Computed values

- Mg4La2PtCu [Amm2]: LAK density of states N(E) averaged over approximately EF ± 0.4 eV 0.525 states/eV per atom
- (101) Zr5NiZn4 surface [P4/mmm], 9.6 Å thick layer: DFT-HSE06 WF 3.9 eV
- (100) SrRh2As2 surface [P2_1/c], 8.4 Å thick layer: OFR2 density of states N(E) averaged over approximately EF ± 0.4 eV 0.418 states/eV per atom
- SrMg11Ni [C2/m], neutral Mg-on-Ni antisite defect (MgNi), 52-atom cell, chemical potentials of the pure elements: DFT-PBEsol E_form 0.1 eV
- NbVGe2Sb2 [P4mm], Sc substituting for Nb, 1 in 4: DFT-r2SCAN a-axis length 3.691 Å, cell length c 8.121 Å, mean dopant-site bond length (CN = 9) 2.868 Å, change in average atomic volume 1.222 %
- LiN3 [R-3m]: RS-DDH calculated width of the largest electronic gap close to EF 6.455 eV, calculated HOMO-LUMO gap 6.455 eV
- wolframite-type indium niobate, Ga dopant on a Nb site (GaNb), 1 of 4 replaced: SCAN+rVV10 (remark: doubtful: it includes the strain energy of another functional's geometry) substitution energy 8.0 eV
- Sn2Sb2Se5 [P-3m1]: r²SCAN+rVV10 (remark: doubtful: the k-points may have missed a band edge, or a crossing of bands) calculated width of the largest electronic gap close to EF 0.319 eV, calculated HOMO-LUMO gap 0.319 eV